Ag3Pd3Cd2 (Fmmm) by MS2 (remark: doubtful: it includes the strain energy of another functional's geometry) -> Ag₃Cd–Pd₃Cd mixing energy (Pm3̄m endmembers as reference) -78.05 meV atom⁻¹
Au₂Cu₁₆Pt₃Zn₃ (P1, #1), intermediate pair by r²SCAN -> minimum Au–Au separation 3.587 Å
Ca₂Mg₃O₆Sr (C2/m, #12) by vdW-DF-cx -> hole eff. mass (directional harmonic avg.) 0.876 m₀
CoGa₂Hf₂Ir₂Ni (P4̄m2, #115) by TM -> theoretical VBM–CBM gap 0.0 eV